crystal & symmetry & system & theory & remark & result \\
\hline
Sc$_{6}$O & P-31m & - & r2SCAN-L & - & volume 20.7 Å³/atom \\
CdHfN$_{2}$ & R-3m & (0001) in-plane biaxial strain of +0.8% & WC & - & volume 12.7 Å³/atom \\
HfPtNiZn & F-43m & (111) in-plane biaxial strain of -1% & r2SCAN & - & lowest optical phonon at the zone centre (negative if imaginary) 103.3 cm⁻¹ \\
HfNbCSi & Pmn2$_{1}$ & - & PET-MAD-S 1.6 (machine-learned potential) & - & bulk modulus 162 GPa \\
TiCu$_{2}$Ga & F-43m & - & SevenNet-0 (machine-learned potential) & - & volume 13.9 Å³/atom \\
TiAgNiAl & F-43m & on the lattice of TiRhNiAl & r2SCAN & - & magnetic moment 0.00 μB/atom \\
Y$_{2}$Zn$_{6}$Mg & P-3m1 & - & r2SCAN+SOC & - & density of states within about 0.2 eV of the Fermi level 0.648 states/eV per atom \\
Ni$_{3}$Al & Fm-3m & - & r2SCAN & - & volume 11.0 Å³/atom \\
GaAl$_{3}$N$_{4}$ & P-43m & (111) in-plane biaxial strain of -1.5% & r2SCAN-L & - & energy relative to the unstrained cell 7.830 meV/atom; mean in-plane stress, positive in tension -7.962 GPa \\
Mg2CdHgS2Se2 & Pmm2 & - & r2SCAN & without LO-TO splitting & highest zone-center phonon 336 cm-1 \\
cubic CaSnO$_{3}$ & - & - & r2SCAN & - & calculated smallest direct gap 3.616 eV \\
Sr2ZnO2Br2 & C2/m & +0.5% biaxial strain in the (100) plane & HSE06+BSE & - & refractive index at 589 nm with excitons 2.052 \\
Au$_{2}$CrO$_{2}$ & P-3m1 & (0001) in-plane biaxial strain of -1% & AM05 & doubtful & density of states within about 0.2 eV of the Fermi level 0.526 states/eV per atom \\
SrBiAsO$_{6}$ & P312 & (0001) in-plane biaxial strain of +1.2% & HSE06 & - & calculated band gap 3.15 eV \\
Be$_{4}$Zn$_{4}$S$_{7}$Se & P3m1 & - & r2SCAN-L & doubtful: it includes the strain energy of another functional's geometry & formation energy -0.98 eV/atom \\
Ga$_{4}$P$_{2}$AsSb & I-4 & - & PET-OMAD-S (machine-learned potential) & - & shear modulus (Hill average) 41.08 GPa; Young's modulus (Hill average) 102.1 GPa; elastic constant C11 103.9 GPa; elastic constant C12 46.49 GPa; elastic constant C13 47.91 GPa; elastic constant C33 102.0 GPa \\
SnGe & Pmma & at 2 GPa & HSE06 & - & density of states within about 0.2 eV of the Fermi level 0.028 states/eV per atom \\
InGa$_{3}$P$_{2}$Sb$_{2}$ & P3m1 & (0001) in-plane biaxial strain of -1.5% & PET-OMat-S (machine-learned potential) & - & energy relative to the unstrained cell 4.717 meV/atom; mean in-plane stress, positive in tension -1.914 GPa \\
HfAlC$_{2}$ & P4/mmm & uniaxially strained by +2.4% along [001] & PET-MAD-S 1.6 (machine-learned potential) & - & volume 11.4 Å³/atom \\
NbNi$_{2}$ & Cmcm & - & HSE06 & doubtful & lowest optical phonon at the zone centre (negative if imaginary) 33.73 cm⁻¹ \\
Zn$_{3}$GeN & Pm-3m & - & N12 & - & density of states within about 0.2 eV of the Fermi level 0.432 states/eV per atom \\
B$_{5}$P$_{2}$As$_{2}$Sb & Imm2 & - & PET-OMAD-S (machine-learned potential) & - & shear modulus (Hill average) 106.6 GPa; Young's modulus (Hill average) 253.9 GPa; Poisson's ratio (Hill average) 0.191; Vickers hardness (empirical estimate) 16.09 GPa; longitudinal speed of sound in a polycrystal 7.649 km/s; transverse speed of sound in a polycrystal 4.726 km/s \\
Al$_{3}$GaInN$_{5}$ & Imm2 & at the lattice parameters of Sc$_{3}$GaInN$_{5}$ & r2SCAN & without LO-TO splitting & highest zone-center phonon 640 cm-1 \\
Se2S & C2 & +2.4% biaxial strain in the (010) plane, other dimensions held & r2SCAN+rVV10 & - & calculated smallest direct gap 1.457 eV \\
D03 Fe$_{3}$Ge & - & uniaxially strained by -1.2% along [111] & r2SCAN & - & lowest optical phonon at the zone centre (negative if imaginary) 193.7 cm⁻¹ \\
Zr$_{2}$TaAuN & P4/mmm & - & r2SCAN & - & formation energy -0.91 eV/atom \\
Al2PtPd & P4/mmm & - & PET-OMat-S (machine-learned potential) & - & elastic constant C44 76.10 GPa; Poisson's ratio (Hill average) 0.374 \\
InBNP & Pmc21 & - & MACE-MPA-0 (machine-learned potential) & - & lowest optical phonon at the zone centre (negative if imaginary) 59.90 cm⁻¹ \\
BAs & Fm-3m & - & WC & - & density of states within about 0.2 eV of the Fermi level 0.385 states/eV per atom; mean Fermi velocity 12.49 10⁵ m/s \\
In$_{2}$GaP$_{2}$Sb & P1 & - & PBEsol & - & volume 26.2 Å³/atom \\
Sc$_{3}$Hf & Immm & - & HSE06 & - & calculated band gap 0.00 eV \\
MgHgTe$_{2}$ & P-4m2 & (001) in-plane biaxial strain of -1% & PET-OMat-S+D3(BJ) (machine-learned potential) & without LO-TO splitting & highest zone-center phonon 258 cm-1 \\